Calculated properties

## the aqueous cleavage of the Si-N bond of SiF3-N(SiH3)2 (a cluster model of silicon nitride) by H3PO4 with H3O⁺, 3 further explicit waters, etchant at 1 mol/L, its parts already together, associative path
ωB97M-V/C-PCM//B3LYP-D4 results
remark: this method missed its lab check
relative Gibbs energy of the post-reaction complex (25 °C, separated reactants as zero): 5.2 kJ mol⁻¹

## the aqueous cleavage of the Sn-O bond of Sn(OH)3-OGa(OH)2(H2O) (a cluster model of an oxide of In, Ga, Zn or Sn, such as IGZO or ITO) by oxalic acid, 3 further explicit waters, etchant at 1 mol/L, a path on which the metal first binds the new group
PBE0-D3(BJ)/SMD//B3LYP-D4 results
remark: this method missed its lab check; includes the metal's uptake of water; the metal may hold too few waters; forms with a further bridge, which can be much lower, were left out
relative Gibbs energy of the post-reaction complex (25 °C, separated reactants as zero): -98.4 kJ mol⁻¹

## Si–O bond cleavage in SiF3-OSiH3 (SiO2 cluster model) by HF2⁻ and NH4⁺ in aqueous solution, 1 M pre-complexed etchant, +3 explicit H2O, associative route
LC-ωPBE-D3(BJ)/SMD//B3LYP-D4 results
remark: this method missed its lab check
relative Gibbs energy of the post-reaction complex (25 °C, separated reactants as zero): -33.1 kJ mol⁻¹

## cleavage of the In–P bond by HF in water for the In(OH)2(H2O)-PH2 cluster model of InP, no further explicit waters, etchant at 1 mol/L, a path on which the metal first binds the new group
ωB97M-V/C-PCM//B3LYP-D4 results
remark: this method missed its lab check; includes the metal's uptake of water; the metal may hold too few waters
relative Gibbs energy of the post-reaction complex (25 °C, separated reactants as zero): 6.7 kJ mol⁻¹

## cleavage of the Si–O bond by H3PO4 in water for the Si(OSiH3)3-OH cluster model of SiO2, microsolvated by 3 extra waters, 1 mol/L etchant, associative route
ωB97M-V/C-PCM//B3LYP-D4 results
remark: this method missed its lab check
relative Gibbs energy of the post-reaction complex (25 °C, separated reactants as zero): 11.9 kJ mol⁻¹

## the aqueous cleavage of the Si-O bond of Si(OSi(OH)3)2F-OSi(OH)3 (a cluster model of SiO2) by HF2⁻, 3 further explicit waters, etchant at 1 mol/L, associative path
r²SCAN-D4/SMD//B3LYP-D4 results
remark: this method missed its lab check
relative Gibbs energy of the post-reaction complex (25 °C, separated reactants as zero): -9.9 kJ mol⁻¹

## the aqueous oxidation of the Si-H bond of Si(GeH3)2(OH)-H (a cluster model of SiGe) by peracetic acid, 3 further explicit waters, etchant at 1 mol/L, multistep oxidation
ωB97M-V/C-PCM//B3LYP-D4 results
remark: this method missed its lab check
relative Gibbs energy of the post-reaction complex (25 °C, separated reactants as zero): -422.9 kJ mol⁻¹

## aqueous cleavage of the Si-O bond of Si(OH)2-O in the ring Si(OH)2O(SiH2O)3 (a cluster model of SiO2) by HF, microsolvated by 3 extra waters, 1 mol/L etchant, associative route
ωB97M-V/SMD//B3LYP-D4 results
remark: this method missed its lab check
relative Gibbs energy of the post-reaction complex (25 °C, separated reactants as zero): 11.3 kJ mol⁻¹

## silicon–carbon bond scission by the HF2⁻ ion in water for SiC or SiCO modeled as the cluster SiF3-CH(SiH3)2, microsolvated by 3 extra waters, 1 mol/L etchant, associative route
r²SCAN-D4/SMD//B3LYP-D4 results
remark: this method missed its lab check
relative Gibbs energy of the post-reaction complex (25 °C, separated reactants as zero): -120.2 kJ mol⁻¹

## aqueous cleavage of the Si-P bond of SiH2(OH)-PH2 (a cluster model of phosphorus-doped silicon) by F⁻, microsolvated by 3 extra waters, 1 mol/L etchant, associative route
ωB97M-V/SMD//B3LYP-D4 results
remark: this method missed its lab check
relative Gibbs energy of the post-reaction complex (25 °C, separated reactants as zero): -41.9 kJ mol⁻¹

## aqueous Si(OSiH3)2(OH)-OSiH3 + HF2⁻ reaction (Si–O cleavage, SiO2 cluster model), microsolvated by 3 extra waters, 1 mol/L etchant, associative route
ωB97M-V/C-PCM//B3LYP-D4 results
remark: this method missed its lab check
relative Gibbs energy of the post-reaction complex (25 °C, separated reactants as zero): 26.3 kJ mol⁻¹

## the aqueous cleavage of the Si-Si bond of SiH2(OH)-SiH2OH (a cluster model of silicon) by HF, 3 further explicit waters, etchant at 1 mol/L, associative path
ωB97M-V/C-PCM//B3LYP-D4 results
remark: this method missed its lab check
relative Gibbs energy of the post-reaction complex (25 °C, separated reactants as zero): -125.9 kJ mol⁻¹

## aqueous cleavage of the Si-N bond of SiCl(OH)2-NHSiH3 (a cluster model of nitride with leftover Cl) by water (helped by H3PO4), microsolvated by 3 extra waters, 1 mol/L etchant, associative route
LC-ωPBE-D3(BJ)/SMD//B3LYP-D4 results
remark: this method missed its lab check
relative Gibbs energy of the post-reaction complex (25 °C, separated reactants as zero): -26.2 kJ mol⁻¹

## rupture of the Ge–N bond of Ge(OH)3-NH2 (a molecular model of the oxidised surface of germanium nitride) by the HF2⁻ anion in water, microsolvated by 3 extra waters, 1 mol/L etchant, associative route
PBE0-D3(BJ)/SMD//B3LYP-D4 results
remark: this method missed its lab check
relative Gibbs energy of the post-reaction complex (25 °C, separated reactants as zero): -14.6 kJ mol⁻¹

## aqueous GaF2(H2O)-OGa(OH)2(H2O) + HF2⁻ reaction (Ga–O cleavage, Ga2O3 cluster model), explicit solvation by 3 further H2O, 1 mol dm⁻³ etchant, mechanism in which the metal first coordinates the new ligand
r²SCAN-D4/SMD//B3LYP-D4 results
remark: this method missed its lab check; includes the metal's uptake of water; the metal may hold too few waters; forms with a further bridge, which can be much lower, were left out
relative Gibbs energy of the post-reaction complex (25 °C, separated reactants as zero): -48.2 kJ mol⁻¹

## Si–O bond cleavage in Si(OSiH3)F2-OSiH3 (SiO2 cluster model) by HF2⁻ and NH4⁺ in aqueous solution, 1 M pre-complexed etchant, +3 explicit H2O, associative route
r²SCAN-D4/SMD//B3LYP-D4 results
remark: this method missed its lab check
relative Gibbs energy of the post-reaction complex (25 °C, separated reactants as zero): -8.1 kJ mol⁻¹

## reaction of the F⁻ anion with the silicon nitride model compound Si(NHSiH3)(NH2)2-NH2 to break the Si–N bond under aqueous conditions, microsolvated by 3 extra waters, 1 mol/L etchant, associative route
DLPNO-CCSD(T)/CBS//B3LYP-D4 plus ωB97M-V/SMD solvation results
remark: this method missed its lab check
relative Gibbs energy of the post-reaction complex (25 °C, separated reactants as zero): -3.1 kJ mol⁻¹

## Si–O bond cleavage in Si(OH)2F-OSi(OH)3 (SiO2 cluster model) by HF with acetic acid in aqueous solution, 1 M pre-complexed etchant, +3 explicit H2O, associative route
LC-ωPBE-D3(BJ)/SMD//B3LYP-D4 results
remark: this method missed its lab check
relative Gibbs energy of the post-reaction complex (25 °C, separated reactants as zero): 4.7 kJ mol⁻¹

## the aqueous cleavage of the Si-O bond of Si(OH)2F-OSi(OH)3 (a cluster model of SiO2) by HF with H3O⁺, 3 further explicit waters, etchant at 1 mol/L, its parts already together, associative path
PBE0-D3(BJ)/SMD//B3LYP-D4 results
remark: this method missed its lab check
relative Gibbs energy of the post-reaction complex (25 °C, separated reactants as zero): 13.9 kJ mol⁻¹

## the aqueous cleavage of the Si-N bond of Si(NH2)3-NHSi(OH)3 (a cluster model of silicon nitride) by water (helped by H3PO4), 3 further explicit waters, etchant at 1 mol/L, associative path
ωB97M-V/SMD//B3LYP-D4 results
remark: this method missed its lab check
relative Gibbs energy of the post-reaction complex (25 °C, separated reactants as zero): -102.6 kJ mol⁻¹

## aqueous cleavage of the In-O bond of In(OH)2(H2O)-OGa(OH)2(H2O) (a cluster model of an oxide of In, Ga, Zn or Sn, such as IGZO or ITO) by HF2⁻, explicit solvation by 3 further H2O, 1 mol dm⁻³ etchant, mechanism in which the metal first coordinates the new ligand
ωB97M-V/SMD//B3LYP-D4 results
remark: this method missed its lab check; includes the metal's uptake of water; the metal may hold too few waters; forms with a further bridge, which can be much lower, were left out
relative Gibbs energy of the post-reaction complex (25 °C, separated reactants as zero): -43.1 kJ mol⁻¹

## aqueous cleavage of the Sc-N bond of Sc(OH)2(H2O)-NHSc(OH)2(H2O) (a cluster model of ScN) by H2O2 (keeping its O-O bond), explicit solvation by 3 further H2O, 1 mol dm⁻³ etchant, mechanism in which the metal first coordinates the new ligand
PBE0-D3(BJ)/SMD//B3LYP-D4 results
remark: this method missed its lab check; includes the metal's uptake of water; the metal may hold too few waters; forms with a further bridge, which can be much lower, were left out
relative Gibbs energy of the post-reaction complex (25 °C, separated reactants as zero): -107.3 kJ mol⁻¹

## aqueous cleavage of the Si-O bond of Si(OSi(OH)3)2F-OSi(OH)3 (a cluster model of SiO2) by HF, microsolvated by 3 extra waters, 1 mol/L etchant, associative route
r²SCAN-D4/SMD//B3LYP-D4 results
remark: this method missed its lab check
relative Gibbs energy of the post-reaction complex (25 °C, separated reactants as zero): 5.6 kJ mol⁻¹

## H2SO4-assisted hydrolysis of the Si–O bond in the SiO2 cluster model Si(OSiH3)2F-OSiH3 in aqueous solution, 1 M pre-complexed etchant, +3 explicit H2O, associative route
ωB97M-V/SMD//B3LYP-D4 results
remark: this method missed its lab check
relative Gibbs energy of the post-reaction complex (25 °C, separated reactants as zero): 43.3 kJ mol⁻¹

## aqueous-phase Si–N bond breaking by H3PO4 in silicon nitride modeled by the Si(NHSiH3)(NH2)2-NHSiH3 cluster, microsolvated by 3 extra waters, 1 mol/L etchant, associative route
ωB97M-V/SMD//B3LYP-D4 results
remark: this method missed its lab check
relative Gibbs energy of the post-reaction complex (25 °C, separated reactants as zero): -48.0 kJ mol⁻¹

## the aqueous cleavage of the Si-N bond of Si(NH2)2(OH)-NHSiH3 (a cluster model of silicon nitride) by OH⁻ with N(CH3)4⁺, 3 further explicit waters, etchant at 1 mol/L, its parts already together, associative path
PBE0-D3(BJ)/SMD//B3LYP-D4 results
remark: this method missed its lab check
relative Gibbs energy of the post-reaction complex (25 °C, separated reactants as zero): -33.6 kJ mol⁻¹

## reaction of SiF3–OSiH3 (model compound for SiO2) with HF and the H3O⁺ ion that cleaves the Si–O linkage in water, 1 M pre-complexed etchant, +3 explicit H2O, associative route
LC-ωPBE-D3(BJ)/SMD//B3LYP-D4 results
remark: this method missed its lab check
relative Gibbs energy of the post-reaction complex (25 °C, separated reactants as zero): 32.4 kJ mol⁻¹

## the aqueous cleavage of the Si-Si bond of SiH2(OH)-Si(GeH3)3 (a cluster model of SiGe) by HF, 3 further explicit waters, etchant at 1 mol/L, associative path
LC-ωPBE-D3(BJ)/SMD//B3LYP-D4 results
remark: this method missed its lab check
relative Gibbs energy of the post-reaction complex (25 °C, separated reactants as zero): -74.3 kJ mol⁻¹

## Si-H scission by HF2⁻ (aq., Si(OSiH3)2(SiH3)-H cluster for native Si oxide), microsolvated by 3 extra waters, 1 mol/L etchant, associative route
PBE0-D3(BJ)/SMD//B3LYP-D4 results
remark: this method missed its lab check
relative Gibbs energy of the post-reaction complex (25 °C, separated reactants as zero): -71.7 kJ mol⁻¹

## aqueous-phase reaction of HF with Si(SiH3)2(OH)-SiH3 (Si cluster model) that breaks the Si-Si bond, microsolvated by 4 extra waters, 1 mol/L etchant, associative route
ωB97M-V/SMD//B3LYP-D4 results
remark: this method missed its lab check
relative Gibbs energy of the post-reaction complex (25 °C, separated reactants as zero): -82.7 kJ mol⁻¹

## aqueous SiH(SiH3)2-GeH3 + OH⁻ reaction (Si–Ge cleavage, SiGe cluster model), microsolvated by 3 extra waters, 1 mol/L etchant, associative route
LC-ωPBE-D3(BJ)/SMD//B3LYP-D4 results
remark: this method missed its lab check
relative Gibbs energy of the post-reaction complex (25 °C, separated reactants as zero): -40.4 kJ mol⁻¹

## Si–N bond cleavage by aqueous HF2⁻ in the silicon nitride cluster model Si(NH2)F2-N(SiH3)2, microsolvated by 3 extra waters, 1 mol/L etchant, associative route
r²SCAN-D4/SMD//B3LYP-D4 results
remark: this method missed its lab check
relative Gibbs energy of the post-reaction complex (25 °C, separated reactants as zero): -107.3 kJ mol⁻¹